Computed values

GGA-PBEsol run on InGaN2, (100) thin film, t_film ≈ 8 Å, surface ∥ parent {11-20}_hex, Y replacing the outermost In finished: conduction band minimum below the vacuum level = 2.88 eV
GFN1-xTB (tight binding) run on tetragonal SnSi5C6 (P-4m2, No. 115), substitutional Bi on the Sn site (Bi_{Sn}), 1-in-4 replacement finished: computed largest gap near E_F = 1.827 eV, computed ε(lowest unoccupied) − ε(highest occupied) = 0.000 eV
GGA-PBEsol run on tetragonal FeCoNi (P4/mmm, No. 123), (110) face, 5.2-Å-thick slab finished: surface energy per unit area = 2.77 J m⁻²
HSE12s run on Sr3Pd2Sn3 (C2/m), (010) surface, 11.7 Å film finished: computed bandgap energy = 0.00 eV
GGA-PBEsol run on tetragonal LaYPd5Ga2 (P4/mmm, No. 123), substitutional Cd on the Ga site (Cd_{Ga}), 1-in-8 replacement finished: average DOS within approximately ±0.4 eV of the Fermi level = 0.514 states/eV per atom
GGA-PBEsol run on MgCuSb (P63mc), (10-10) surface, 15.0 Å film finished: average DOS within approximately ±0.2 eV of the Fermi level = 0.196 states/eV per atom
HSE run on Fe2B (I4/mcm), (100) surface, 7.5 Å film finished: net magnetization = 1.69 μB/atom
GGA-PBEsol run on Hf2CSe MAX phase, neutral Hf-site vacancy (V_{Hf}), 32-atom supercell finished: average DOS within approximately ±0.4 eV of the Fermi level = 0.223 states/eV per atom